According to r2SCAN, GaInMgO4 [R3m] has a volume of 11.6 A^3/atom.
At the HSEsol level, WLa6O12 [R-3] shows a volume of 15.6 A^3/atom.
According to r²SCAN+rVV10, AlZn2AgSe4 [I-4] has a volume of 23.4 A^3/atom.
At the r²SCAN+rVV10 level, Nb2BC [Cmcm] shows a volume of 11.5 A^3/atom.